First-principles data

NaCl-type LiI, under 3 GPa by PBEsol => ε(0) 10.1; vs lab value: LiI (Fm-3m) at ambient pressure: static permittivity 16.85
trigonal ordered Ga₀.₂₅Al₀.₇₅N (space group P3m1), +3% biaxial strain parallel to (0001) by PBEsol => ε(0) 9.7
cubic MgO (space group Fm3̄m), under 10 GPa by r²SCAN => ε(0) 8.4; vs lab value: MgO (periclase, Fm-3m) at ambient pressure: static permittivity 9.8
rock salt CaSe by PBE => ε(0) 12.5; vs lab value: static permittivity 7.8
trigonal H₂CdO₂ (space group P3̄m1), -1.6% biaxial strain parallel to (0001) by PBE+D3(BJ) => ε(0) 7.9
orthorhombic B₄PAs₂Sb (space group Pmm2) by PBE (remark: doubtful) => ε(0) 10.6
SnSiO4 (space group Cmmm), -0.8% biaxial strain in the (100) plane by PBE => ε(0) 13.1
trigonal ordered Sc₀.₅Al₀.₅N (space group P3m1) by PBE => ε(0) 11.9